Computed values

CdI2-type HfTe$_{2}$ / r2SCAN / lattice constant a: 4.010 Å / lattice constant c: 7.006 Å; vs lab value: a = 3.951, c = 6.659 Å (CdI2 type)
w-InN / optB86b-vdW / longitudinal speed of sound: 5.40 km/s / transverse speed of sound: 2.77 km/s / Debye temperature: 368 K; vs lab value: Debye temperature = 674 K (300 K)
orthorhombic BeSiN$_{2}$ / OFR2 / elastic constant C33: 513 GPa / elastic constant C44: 154 GPa / elastic constant C66: 182 GPa
Pd$_{2}$TiIn (Fm-3m) / optB86b-vdW / volume: 16.4 Å³/atom
orthorhombic ZnSiN2 (Pna21), on the r2SCAN structure / r2SCANh / theoretical band gap: 4.68 eV
wurtzite BeO (P63mc), on the r2SCAN structure / r2SCAN with independent particles and G0W0's gap / electronic permittivity: 2.65; vs lab value: electronic permittivity = 2.95 (wurtzite)
Na2CdGe2Se6 (Cc) / PBE0 / theoretical least direct gap: 3.13 eV
A15 Nb$_{3}$Ir / rev-vdW-DF2 / lattice constant a: 5.140 Å; vs lab value: a = 5.136 Å (Cr3Si type (A15))